{"formula": "TiN(001)–amorphous HfO2–TiN(001) junction", "case": "Hf atom (bonded to 6 O at 2.01 to 2.78 Å, 1 F at 2.14 Å and 1 N at 2.73 Å; bonded to the added F; 2.8 Å into the amorphous HfO2 from the electrode's outer plane) at F on O's site (2.0 Å into the amorphous HfO2 from the electrode's outer plane) in a stack", "xc": "PBEsol ΔSCF on r²SCAN geometries", "remark": "atoms' shifts narrowly missed their lab check; one small model of the interface; the stack has a lower, rebuilt form; a final state screened by an electron from the metal, up to 1 eV under the poorly screened one; the oxide's binding energies are probably too high", "ΔEB(Hf 4f) relative to HfF4 vapor (solid referred to the Fermi level, vapor to the vacuum level) [eV]": -7.75}